Q: What does PET-MAD-S 1.6+D3(BJ) (machine-learned potential) give for Na2AlGaP2H2 [Cm]?
A: The mean atomic volume is 16.8 Å^3/atom.